Q: What does SCC-DFTB+LJ (tight binding) give for triclinic C16H8N2 in #2 (at 3 gigapascals) (remark: doubtful)?
A: The conduction-band effective mass is 5.85 m0.

Task: estimate the MS2 result for tetragonal BaSrZr2O6 in #99 (cell parameters taken from BaSrTi2O6).
Answer: conduction-band effective mass 0.47 m0

Q: What does DFT (LDA) give for C6H8N8O8 in C2/m?
A: The conduction-band effective mass is 1.55 m0.

Q: What does PBEsol+D3(BJ) give for tetragonal Sr4PBiS in #107 (at 1 gigapascals)?
A: The conduction-band effective mass is 0.08 m0.

Task: estimate the HSE06+D3 result for n-butane (C4H10) (at 1 gigapascals).
Answer: conduction-band effective mass 1.76 m0

Task: estimate the r²SCAN+D3(BJ) result for SiSSe in P21/c (+1% uniaxial strain along [001]).
Answer: conduction-band effective mass 0.73 m0

Task: estimate the DFT (LDA) result for monoclinic C2ZnN2Se2 in #14.
Answer: conduction-band effective mass 1.05 m0

Q: What does DFT (PBEsol) give for orthorhombic Cd2ZnS2Se in #36?
A: The conduction-band effective mass is 0.11 m0.

Q: What does GLLB-SC give for trigonal AlSiO3 in #162?
A: The conduction-band effective mass is 2.30 m0.

Q: What does DFT (PBEsol) give for rhombohedral HgMg3S2Te2 in #160 (remark: doubtful: the gap is so narrow that the bands may be inverted)?
A: The conduction-band effective mass is 0.07 m0.

Task: estimate the DFT (PBEsol) result for KInBa2Br6 in R3.
Answer: conduction-band effective mass 1.31 m0

Q: What does DFT (PBEsol) give for trigonal CaBi2O6 in #162 (+1% (10-10) biaxial strain, out-of-plane dimension fixed)?
A: The conduction-band effective mass is 0.33 m0.